r2SCAN run on Zn4OS3(100) surface [P-43m], a half-occupied layer of Zn termination above OS, from the bulk band edges finished: electron affinity = 4.08 eV
HSE06 run on ordered Cd0.75Zn0.25S(110) surface [P-43m], S termination above 2 Cd, from the bulk band edges finished: electron affinity = 4.30 eV
r²SCAN+rVV10 run on Ca3AlSb3(001) surface [Pnma], Ca termination above CaSb, from the bulk band edges finished: electron affinity = 2.12 eV
r²SCAN+rVV10 run on diindium pentatelluride(I) [Cc], (010) surface plane, Te termination above Te and Te, from the bulk band edges finished: electron affinity = 4.23 eV
HSE06 run on ordered Cd0.75Zn0.25Te(102) surface [I-42m], Te termination above Cd3ZnTe2, from the bulk band edges finished: electron affinity = 4.01 eV
r2SCAN run on half-Heusler ScPtSb(311) surface, a half-occupied layer of Sc termination above Sb, from the bulk band edges finished: electron affinity = 2.80 eV
HSE06 run on SiP2Se6(0001) surface [R3], 3 Se termination above P, from the bulk band edges finished: electron affinity = 4.46 eV
r²SCAN+rVV10 run on Ca2SbF(110) surface [Cmce], Sb termination above Ca, from the bulk band edges finished: electron affinity = 2.41 eV